First-principles data

reaction NH₂* + O* → NH* + OH* on Si-terminated CoSi₂(111) by optB88-vdW//rev-vdW-DF2 (remark: the same calculation in rev-vdW-DF2 missed its lab check; a lower minimum lies just before the saddle; the top lies below the separated reactants or products) -> reaction barrier referenced to the separately adsorbed reactants 0.47 eV
the reaction H2O* + F* → HF* + OH* on Rh(211) by r2SCAN+rVV10//rev-vdW-DF2 (remark: the same calculation in rev-vdW-DF2 missed its lab check; the saddle is mainly another motion than the bond's breaking; the slab's lower magnetic state isn't used; the top lies below the separated reactants or products) -> reaction barrier referenced to the separately adsorbed reactants 0.21 eV
reaction CuI* + Al* → AlI* + Cu* on Cu(111) by r2SCAN+rVV10//rev-vdW-DF2 (remark: the same calculation in rev-vdW-DF2 missed its lab check; close to its periodic image, so may depend on the cell's size; a lower minimum lies just before the saddle; the top lies below the separated reactants or products) -> reaction barrier referenced to the separately adsorbed reactants -0.16 eV
reaction Zn(C2H5)* + H* → Zn* + C2H6* on Ru(0001) precovered with 11.8 O per nm², periodic surface cell of 1.02 square nanometres by r2SCAN+rVV10//rev-vdW-DF2 (remark: the same calculation in rev-vdW-DF2 missed its lab check on clean surfaces' barriers; the barrier may be too low, as DFT didn't follow the whole path; DFT didn't follow the whole path) -> reaction barrier referenced to the separately adsorbed reactants 1.45 eV, E_a of the reverse step, with the products adsorbed apart as the reference 1.05 eV
the reaction Me-amd* + N2H4* → HMe-amd* + NH2NH* on Ni(111), HMe-amd: N,N'-dimethylacetamidine, Me-amd: N,N'-dimethylacetamidinate by optB88-vdW//rev-vdW-DF2 (remark: the same calculation in rev-vdW-DF2 missed its lab check) -> reaction barrier referenced to the separately adsorbed reactants 0.64 eV
the reaction Mo(NH2)F4* + H* → Mo(NH2)F3* + HF* on Mo/N-terminated β-Mo2N(001) by r2SCAN+rVV10//rev-vdW-DF2 (remark: the same calculation in rev-vdW-DF2 missed its lab check; may include the slab's own magnetism; the barrier may be too low, as DFT didn't follow the whole path) -> reaction barrier referenced to the separately adsorbed reactants 2.30 eV
reaction Sc(CH3CH(CH2)CH3)Cp2* + H* → ScCp2* + CH3CH(CH3)CH3* on Al/Sc-terminated Al3Sc(111) by RPBE//rev-vdW-DF2 (remark: a pose with a barely broken bond is lower) -> reaction barrier referenced to the separately adsorbed reactants 0.85 eV
step in which adsorbed CH₂CH and adsorbed O react to give adsorbed C₂H₂ and adsorbed OH on W(110) by RPBE//rev-vdW-DF2 (remark: a lower path, on which other bonds change too, may exist) -> reaction barrier referenced to the separately adsorbed reactants 1.40 eV
reaction of Al(CH₃CH(CH₂)CH₃)3* with Ta(CH₃)₃Cl₂* to form Al(CH₃CH(CH₂)CH₃)3Cl* and Ta(CH₃)₃Cl* on Al-terminated Al₃Ta(110) by optB88-vdW//rev-vdW-DF2 (remark: the same calculation in rev-vdW-DF2 missed its lab check; an adsorbed state has a lower form, perhaps behind a barrier; a lower minimum lies just before the saddle; the top lies below the separated reactants or products) -> reaction barrier referenced to the separately adsorbed reactants -0.44 eV
H₂O(ad) + O(ad) → 2 OH(ad) on (111)-oriented Ir by RPBE//rev-vdW-DF2 (remark: the top lies below the separated reactants or products) -> reaction barrier referenced to the separately adsorbed reactants 0.35 eV
step in which adsorbed MoOF₄ and adsorbed Zn react to give adsorbed MoOF₃ and adsorbed ZnF on Mo(110) by optB88-vdW//rev-vdW-DF2 (remark: the same calculation in rev-vdW-DF2 missed its lab check; only an estimate, as no saddle converged; further bonds break past the saddle) -> reaction barrier referenced to the separately adsorbed reactants 0.49 eV
*Mo(OH)Cl₄ + *H → *MoCl₄ + *H₂O on MoSi₂(10-11) (hexagonal, Si-terminated) by RPBE//rev-vdW-DF2 (remark: the surface itself rearranges; the saddle is only one stage's, and another may be higher; DFT didn't follow the whole path) -> reaction barrier referenced to the separately adsorbed reactants 1.95 eV
reaction SiH₄* + I* → SiH₃* + HI* on Si-terminated Mo₃Si(110) by optB88-vdW//rev-vdW-DF2 (remark: the same calculation in rev-vdW-DF2 missed its lab check) -> reaction barrier referenced to the separately adsorbed reactants 1.59 eV
conversion of adsorbed WO₂Cl₂ and adsorbed SiCl₃ into adsorbed WO₂Cl and adsorbed SiCl₄ on Si-terminated tetragonal WSi₂(112) by optB88-vdW//rev-vdW-DF2 (remark: the same calculation in rev-vdW-DF2 missed its lab check; a lower path, on which other bonds change too, may exist; a much lower path may exist; further bonds break past the saddle) -> reaction barrier referenced to the separately adsorbed reactants 1.51 eV
the reaction NH2* + O* → NH* + OH* on Ni/Si-terminated NiSi(010) (axes b < a < c) by RPBE//rev-vdW-DF2 -> reaction barrier referenced to the separately adsorbed reactants 0.98 eV
reaction SiN(CH3)2* + H* → HN(CH3)2* + Si* on Si-terminated C49-TiSi2(021) (axes a < c < b) by rev-vdW-DF2 (remark: this method missed its lab check; the saddle is only one stage's, and another may be higher; DFT didn't follow the whole path) -> reaction barrier referenced to the separately adsorbed reactants 1.26 eV